First-principles data

formula, space group, functional, E_f [eV atom⁻¹]
Mg4Cd6Se3STe6, C2, DFT (PBEsol), -0.62
Ni4CuAl3, P4/mmm, r2SCAN meta-GGA, -0.51